| Compound | Symmetry | Functional | Shear modulus G [GPa] | Modulus of elasticity [GPa] |
|---|---|---|---|---|
| Al1 Li2 Mg1 | Fm-3m | r2SCAN | 29 | 68 |